When Te incorporated on the Cl sublattice (next to 3 Hf and 3 N) in a sheet of Cl$_2$HfN$_2$Zr (1 in 8) is calculated with PBEsol, the net spin magnetic moment per cell is 1 μB and the highest spin magnetic moment among all atomic sites is 0.388 μB.
We ran LDA on W substituting for I in LiIO3 (P3) (1 in 6) and found that its net spin magnetic moment per cell is 0.966 μB and its highest spin magnetic moment among all atomic sites is 0.147 μB.
We ran AM05 on Ga substituting for Zn (site 2 of 2) in Mg2Zn2S3Se (Cm) (under +1.6% of biaxial strain in the (10-10) plane (on the ordered crystal's own axes), 12.5% Ga) (remark: doubtful: the moment doesn't fit the electron count, so bands are partly filled on this k-mesh) and found that its net spin magnetic moment per cell is 0.556 μB and its highest spin magnetic moment among all atomic sites is 0.183 μB.
We ran PBEsol on Zn incorporated on the In sublattice (site 1 of 2) in Al$_2$GaIn$_2$P$_5$ (R3m) (1 in 8) (remark: doubtful: the moment doesn't fit the electron count, so bands are partly filled on this k-mesh) and found that its net spin magnetic moment per cell is 0.518 μB and its highest spin magnetic moment among all atomic sites is 0.037 μB.
We ran PBE+D4 on a neutral vacancy on the Ca sublattice in CaF$_2$ (I4/mmm) (under +1% of biaxial strain in the (001) plane, 24-atom cell) and found that its net spin magnetic moment per cell is 2 μB and its highest spin magnetic moment among all atomic sites is 0.187 μB.
We ran AM05 on Ga incorporated on the Pb sublattice in PbSSnTe (R3m) (25% Ga) (remark: doubtful) and found that its net spin magnetic moment per cell is 0.365 μB and its highest spin magnetic moment among all atomic sites is 0.080 μB.
We ran r²SCAN on Sn incorporated on the Ga sublattice (site 2 of 3) in Ga$_3$N$_8$Nb$_3$ (Pm) (1 in 6) (remark: doubtful) and found that its net spin magnetic moment per cell is 0.481 μB and its highest spin magnetic moment among all atomic sites is 0.190 μB.
We ran PBEsol on Zn incorporated on the Ga sublattice in ordered Al$_{1.5}$Ga$_{0.5}$O$_3$ (R3) (1 in 4) and found that its net spin magnetic moment per cell is 1 μB and its highest spin magnetic moment among all atomic sites is 0.119 μB.
We ran r²SCAN on a neutral vacancy on the Sc sublattice (site 1 of 2) in ordered Sc$_{0.75}$Al$_{0.25}$N (R-3m) (32-atom cell) (remark: doubtful: the moment doesn't fit the electron count, so bands are partly filled on this k-mesh) and found that its net spin magnetic moment per cell is 2.022 μB and its highest spin magnetic moment among all atomic sites is 0.212 μB.
When neutral Cd on the Cr site in CdCr$_2$Se$_4$ spinel (28-atom cell) is calculated with LDA, the net spin magnetic moment per cell is 20 μB and the highest spin magnetic moment among all atomic sites is 2.772 μB.
When neutral Mo on the Se site (site 1 of 7) in Mo$_2$Se$_7$TeW$_2$ (Cm) (24-atom cell) is calculated with LDA, the net spin magnetic moment per cell is 2 μB and the highest spin magnetic moment among all atomic sites is 1.593 μB.
When As incorporated on the Ge sublattice (next to 4 Si) in ordered Si$_{0.5}$Ge$_{0.5}$ (P-3m1) (1 in 16) is calculated with PBEsol (remark: doubtful), the net spin magnetic moment per cell is 0.248 μB and the highest spin magnetic moment among all atomic sites is 0.007 μB.
When a neutral vacancy on the Mg sublattice in rutile F$_2$Mg (P4$_2$/mnm) (24-atom cell) is calculated with PBEsol (remark: doubtful), the net spin magnetic moment per cell is 2 μB and the highest spin magnetic moment among all atomic sites is 0.373 μB.
We ran PBE+D3(BJ) on neutral Se on the Ga site (site 2 of 2) in Ga$_2$In$_2$S$_3$Se (P3m1) (32-atom cell) (remark: doubtful) and found that its net spin magnetic moment per cell is 0.990 μB and its highest spin magnetic moment among all atomic sites is 0.283 μB.
We ran revTPSS on Cl incorporated on the S sublattice in antifluorite Li$_2$S (Fm-3m) (12.5% Cl) (remark: doubtful) and found that its net spin magnetic moment per cell is 0.191 μB and its highest spin magnetic moment among all atomic sites is 0.002 μB.
We ran r²SCAN on Ag incorporated on the Si sublattice (site 1 of 2) in ordered Ge$_{0.25}$Si$_{0.75}$O$_2$ (Immm) (1 in 9) (remark: doubtful) and found that its net spin magnetic moment per cell is 0.500 μB and its highest spin magnetic moment among all atomic sites is 0.215 μB.
We ran PBE on a neutral vacancy on the Al sublattice in AlIn$_2$N$_3$ (Cmc2$_1$) (24-atom cell) (remark: doubtful: the moment doesn't fit the electron count, so bands are partly filled on this k-mesh) and found that its net spin magnetic moment per cell is 2.887 μB and its highest spin magnetic moment among all atomic sites is 0.468 μB.
We ran HSE06 on Sb incorporated on the Si sublattice (site 1 of 2) in LaO$_8$Si$_2$Ta (I-4m2) (25% Sb) (remark: doubtful) and found that its net spin magnetic moment per cell is 0.500 μB and its highest spin magnetic moment among all atomic sites is 0.114 μB.
We ran PBEsol on C incorporated on the N sublattice in N$_2$OSi$_2$ (Cmc2$_1$) (1 in 12) and found that its net spin magnetic moment per cell is 1 μB and its highest spin magnetic moment among all atomic sites is 0.387 μB.
We ran AM05 on a neutral Hg vacancy (site 1 of 2) in MgCd2Hg3S6 (Cm) (36-atom cell) (remark: doubtful) and found that its net spin magnetic moment per cell is 0.002 μB.
We ran PBE on Ir incorporated on the Os sublattice (site 2 of 2) in OsSi (R3) (under +1% of biaxial strain in the (111) plane, 12.5% Ir) (remark: doubtful: the moment doesn't fit the electron count, so bands are partly filled on this k-mesh) and found that its net spin magnetic moment per cell is 0.740 μB and its highest spin magnetic moment among all atomic sites is 0.119 μB.
We ran PBEsol on Pb substituting for Al in ScAlO3 (R3c) (25% Pb) and found that its net spin magnetic moment per cell is 1 μB and its highest spin magnetic moment among all atomic sites is 0.146 μB.
We ran r²SCAN on a neutral vacancy on the Ge sublattice in GeLi$_4$O$_4$ (Cmcm) (36-atom cell) and found that its net spin magnetic moment per cell is 4 μB and its highest spin magnetic moment among all atomic sites is 0.788 μB.
We ran r2SCAN+rVV10 on Ti incorporated on the Sb sublattice in AlSbSe$_3$ (P3m1) (25% Ti) (remark: doubtful) and found that its net spin magnetic moment per cell is 1 μB and its highest spin magnetic moment among all atomic sites is 0.890 μB.
When a neutral vacancy on the N sublattice (site 4 of 8) in ordered Ge$_{0.5}$Si$_{2.5}$N$_4$ (Pm) (28-atom cell) is calculated with PBE (remark: doubtful), the net spin magnetic moment per cell is 0.474 μB and the highest spin magnetic moment among all atomic sites is 0.083 μB.
We ran rSCAN on a neutral vacancy on the Si sublattice (site 2 of 2) in ordered Sn$_{0.25}$Si$_{0.75}$O$_2$ (Cmmm) (24-atom cell) (remark: doubtful: the moment doesn't fit the electron count, so bands are partly filled on this k-mesh) and found that its net spin magnetic moment per cell is 2.351 μB and its highest spin magnetic moment among all atomic sites is 0.641 μB.
When a neutral interstitial H atom in ClLiNY (R3m) (28-atom cell) is calculated with PBEsol, the net spin magnetic moment per cell is 1 μB and the highest spin magnetic moment among all atomic sites is 0.104 μB.
When Co incorporated on the Cu sublattice in chalcopyrite CuGaTe$_2$ (under +1.6% of biaxial strain in the (001) plane, 1 in 8) is calculated with r2SCAN+rVV10, the net spin magnetic moment per cell is 2 μB and the highest spin magnetic moment among all atomic sites is 1.853 μB.
We ran r²SCAN on a neutral vacancy on the Na sublattice (site 2 of 2) in Na$_2$NbO$_6$Ta (R3) (40-atom cell) (remark: doubtful) and found that its net spin magnetic moment per cell is 0.000 μB and its highest spin magnetic moment among all atomic sites is 0.000 μB.
We ran PBE+D3(BJ) on Sb incorporated on the S sublattice (next to 3 Ga) in GaInSSe (P3m1) (25% Sb) (remark: doubtful) and found that its net spin magnetic moment per cell is 0.306 μB and its highest spin magnetic moment among all atomic sites is 0.102 μB.
When a neutral vacancy on the Sb sublattice in L-FOSb (Pnma) (24-atom cell) is calculated with PBEsol+D3(BJ), the net spin magnetic moment per cell is 1 μB and the highest spin magnetic moment among all atomic sites is 0.262 μB.
We ran LDA on a neutral vacancy on the Ge sublattice (site 4 of 5) in ordered Sn$_{0.2}$Si$_{0.3}$Ge$_{0.5}$ (Cm) (30-atom cell) (remark: doubtful) and found that its net spin magnetic moment per cell is 0.311 μB and its highest spin magnetic moment among all atomic sites is 0.107 μB.